First-principles data

HSE06 hybrid DFT gives Ga on Hf's site near the interface of amorphous HfO2 on amorphous In3GaZn2O8 (1.4 Å into the amorphous HfO2 from interface 1, at a site bonded to 6 O) (remark: one site in one model; the glass itself may hold the carrier; this method missed its lab check) a thermodynamic transition level ε(0/-1) relative to the valence band maximum of amorphous In3GaZn2O8 of 0.18 eV, a trap level (0/-1) below E_C of a-In3GaZn2O8 of 2.08 eV, a thermodynamic transition level ε(0/-1) relative to the valence band maximum of amorphous HfO2 of 0.61 eV and a trap level (0/-1) below E_C of a-HfO2 of 4.95 eV.